Simulation summary

DFT-r2SCAN predicts that the (11-20) KPbP surface (P6_3mc, no. 186) (6.2 Å thick) has a specific surface energy of 0.43 J/m².
vdW-DF3-opt1 gives the (110) Ti4Ru5Sn surface (P4/mmm, no. 123) (8.7 Å thick) (remark: doubtful: it includes the strain energy of another functional's geometry) a specific surface energy of 2.45 J/m².
DFT-PBEsol gives the (11-20) Sc2AsSe surface (R-3m, no. 166) (9.5 Å thick) a specific surface energy of 1.24 J/m².
SOGGA gives the (001) Cd4SnS5 surface (I4/mmm, no. 139) (13.6 Å thick) (remark: doubtful: it includes the strain energy of another functional's geometry) a specific surface energy of 0.47 J/m².
PET-OMAD-S (machine-learned potential) gives the (001) Sc3Hf2N4 surface (C2/m, no. 12) (13.4 Å thick) a specific surface energy of 1.80 J/m².
DFT-PBEsol predicts that the (010) Ga3Al2N2Sb3 surface (Cm, no. 8) (7.7 Å thick) has a specific surface energy of 0.17 J/m².
DFT-PBEsol predicts that the (010) InGaAl3P5 surface (Imm2, no. 44) (7.8 Å thick) has a specific surface energy of 0.89 J/m².
DFT-HSE06 gives the (100) ZrAu2 surface (I4/mmm, no. 139) (3.5 Å thick) (remark: doubtful: it includes the strain energy of another functional's geometry) a specific surface energy of 1.73 J/m².
DFT-r2SCAN gives the (100) RbAgO2 surface (C2/c, no. 15) (16.3 Å thick) a specific surface energy of 0.48 J/m².
optB86b-vdW predicts that the (110) surface of BeCdO2 (I-42d) (9.8 Å film) (remark: doubtful: it includes the strain energy of another functional's geometry) has a specific surface energy of 1.19 J/m².
r2SCAN+SOC gives the (11-20) surface of W2C (P-31m) (5.2 Å film) (remark: doubtful: it includes the strain energy of another functional's geometry) a specific surface energy of 3.35 J/m².
DFT-HSE06 gives the (11-20) Ag2Cu5 surface (R-3m, no. 166) (4.0 Å thick) (remark: doubtful: it includes the strain energy of another functional's geometry) a specific surface energy of 1.15 J/m².
r2SCAN+D3(BJ)-ATM predicts that the (10-10) surface of MgCu2 (P63/mmc) (4.3 Å film) has a specific surface energy of 1.50 J/m².
MACE-MPA-0 (machine-learned potential) predicts that the (010) surface of Ba3Ag2Sn2 (C2/m) (12.4 Å film) has a specific surface energy of 0.51 J/m².
HISS+SOC predicts that the (100) InAl4Sb5 surface (I-4m2, no. 119) (4.4 Å thick) (remark: doubtful: it includes the strain energy of another functional's geometry) has a specific surface energy of 0.53 J/m².
r2SCAN+rVV10 gives the (110) surface of Pd4NiAl5 (P4/mmm) (4.2 Å film) a specific surface energy of 1.66 J/m².
DFT-r2SCAN gives the (11-20) HfNiP surface (P6_3/mmc, no. 194) (5.5 Å thick) a specific surface energy of 2.24 J/m².
DFT-HSE06 gives the (110) Pt surface (I4/mmm, no. 139) (11.9 Å thick) (remark: doubtful: it includes the strain energy of another functional's geometry) a specific surface energy of 1.48 J/m². When Pt (Fm-3m) is measured, the mean surface energy is 2.28 J/m² (polycrystal).
PET-OMAD-S (machine-learned potential) predicts that the (111) surface of Ir6Al2B (Fm-3m) (9.1 Å film) has a specific surface energy of 2.17 J/m².
DFT-PBEsol gives the (110) Ta8Nb surface (I4/mmm, no. 139) (20.9 Å thick) a specific surface energy of 2.62 J/m².
HSEsol gives the (010) Hf2Mo3Si4 surface (P2_1/c, no. 14) (13.4 Å thick) (remark: doubtful: it includes the strain energy of another functional's geometry) a specific surface energy of 2.58 J/m².
DFT-PBEsol predicts that the (101) CaLaCo4Ge4 surface (P4/mmm, no. 123) (11.1 Å thick) has a specific surface energy of 1.63 J/m².
DFT-HSE06 gives the (100) surface of ScTiN (Pnma) (10.6 Å film) (remark: doubtful: it includes the strain energy of another functional's geometry) a specific surface energy of 1.75 J/m².
DFT-PBEsol gives the (100) HfZr5C4 surface (C2/m, no. 12) (13.9 Å thick) a specific surface energy of 1.57 J/m².